DFT results

| Compound | System | Method | Remark | Result |
|---|---|---|---|---|
| inward F transport at the δ-Ni2Si(100) surface terminated by Ni | axes b < a < c, the most weakly bound atom of an adsorbed layer of 5.7 F atoms/nm² (3 per cell), with the others left on the surface, from its most stable site on the surface to that up to 2.15 Å deep | r2SCAN+rVV10 + harmonic transition-state theory on rescaled rev-vdW-DF2 geometries and vibrations | not checked against measurements; the saddle leads to a state with another adatom moved | log10 of the rate constant in s⁻¹ (200 °C) -22.7; log10 of the rate constant in s⁻¹ (300 °C) -16.5; log10 of the rate constant in s⁻¹ (400 °C) -12.2 |
| quartz-type GeO2 | substitutional F on the O site, net spin 1 μB at charge 0 and 0 μB at charge -1, in a metastable form at charge 0 | HISS + one-dimensional multiphonon theory with HSE06 coupling | one charge is never the lowest (negative U); it has rearranged away from the named sites; one vibration describes it poorly; from an extrapolated curve; other routes probably dominate; depends on where the coupling is taken; such values missed their lab check badly, and real capture can be far faster | direct multiphonon capture cross-section at 300 K (hole capture at charge -1) 2.5e-21 cm² |
| NH-terminated TiN(111) (1 ML of NH on the sites of the next N layer) | B atom (in BCl2; bonded to 2 Cl, and to N of the surface) of the adsorbed product of the step N-H* + BCl3 → N-BCl2* + HCl, coverage 1.08 per nm² | r2SCAN ΔSCF on r2SCAN+rVV10 geometries | not checked against measurements; an idealized termination; the product may have lower forms | core-level B 1s binding-energy shift (relative to B bonded to 3 Cl in gaseous BCl3, after adding the adsorbate-free surface's work function) -6.08 eV; initial-state part of the B 1s shift (relative to B bonded to 3 Cl in gaseous BCl3, after adding the adsorbate-free surface's work function) -3.01 eV; final-state (screening) part of the B 1s shift (relative to B bonded to 3 Cl in gaseous BCl3, after adding the adsorbate-free surface's work function) -3.07 eV |
| Mn_4 cluster on the clean GaN(10-10) surface | lowest form found, unreacted with the surface | rev-vdW-DF2 | the same calculation in r2SCAN+rVV10 missed its lab check; the intact adatom is only metastable; a much lower form may have been missed; the flat form isn't level | binding energy per atom against isolated adatoms (positive if bound) 0.38 eV; energy to detach one atom as an isolated adatom 0.99 eV |